{"formula": "Nb2Ni2Zn3", "sg": "C2/m", "xc": "MS-PBEl", "theoretical bandgap [eV]": 0.0}
{"formula": "triclinic C8H28F6N2O4V2", "sg": "P-1, no. 2", "xc": "DD-r2SCANH", "maximum local spin moment [μB]": 1.102}
{"formula": "Na4Y2ScInSe8", "sg": "C2/m", "xc": "r2SCAN", "lattice parameter a [Å]": 14.01, "b lattice parameter [Å]": 8.107, "lattice constant c [Å]": 8.346, "density [g/cm3]": 4.484, "mean nearest-neighbour (NN) spacing [Å]": 2.839, "interaxial angle β in the conventional cell [deg]": 124.0}
{"formula": "rhombohedral CdGa4Sb4Se", "sg": "R3m, no. 160", "case": "biaxially strained by -1.6% in the (0001) plane", "xc": "HSE06", "lattice parameter a [Å]": 4.268, "lattice constant c [Å]": 53.67, "density [g/cm3]": 5.633, "mean nearest-neighbour (NN) spacing [Å]": 2.595, "smallest first-neighbour distance of gallium [Å]": 2.443, "longest Ga bond length in the first coordination shell [Å]": 2.663}